Simulation summary

[r²SCAN with spin–orbit coupling] YAl3N4 in Cm, electrons: Seebeck coefficient at 900 K (doping 1e+18 per cm³) = -480 μV/K, Seebeck coefficient at 900 K (doping 1e+19 per cm³) = -285 μV/K, Seebeck coefficient at 900 K (doping 1e+20 per cm³) = -116 μV/K